Formula & Case & Theory & Remark & Result \\
\hline
amorphous Ga-Zn oxide (Ga:Zn = 5:1) & Ga atom (bonded to 5 O at 1.86 to 2.10 Å), defect-free, quenched sample 4 & HSE06 on r2SCAN geometries & such values missed their lab check; a learned potential made the glass; the sign means little, as η is near 1 & ⁷¹Ga quadrupolar coupling constant C_Q -8.6 MHz \\
Ga$_{2}$O$_{3}$ in the amorphous state & Ga atom (bonded to 5 O; 3.38 Å from the defect) at an O vacancy holding one H (charge -1; as H on metal; the missing O was bonded to 3 Ga; nearest metals Ga at 1.4 Å, Ga at 1.5 Å, Ga at 2.6 Å, Ga at 2.8 Å and Ga at 3.4 Å) & HSE06 on r2SCAN geometries & such values missed their lab check; a learned potential made the glass; the structure isn't a minimum in HSE06; metals trap two of the electrons & ⁷¹Ga quadrupolar coupling constant C_Q -11.3 MHz \\
gallium zinc oxide (amorphous, 2 Ga per 1 Zn) & Ga atom (bonded to 5 O; 4.00 Å from the defect) at an O vacancy holding one H (charge +1; as H on metal; the missing O was bonded to 3 Ga; nearest metals Ga at 1.6 Å, Ga at 2.7 Å, Ga at 3.2 Å, Ga at 3.4 Å and Zn at 3.4 Å) & HSE06 on r2SCAN geometries & such values missed their lab check; a learned potential made the glass; the sign means little, as η is near 1 & ⁷¹Ga quadrupolar coupling constant C_Q -5.0 MHz \\
amorphous indium gallium zinc oxide with an atomic ratio of In:Ga:Zn = 2:1:3 & Ga atom (bonded to 4 O; 3.20 Å from the defect) at an O vacancy holding one H (charge +1; as H on metal; the missing O was bonded to 1 In, 1 Ga and 1 Zn; nearest metals Zn at 1.9 Å, In at 2.2 Å, In at 3.0 Å, Zn at 3.1 Å and Zn at 3.1 Å) & r²SCAN & such values missed their lab check; a learned potential made the glass; includes a lasting rearrangement of the glass & ⁷¹Ga quadrupolar coupling constant C_Q 13.8 MHz; EFG tensor asymmetry 0.58 \\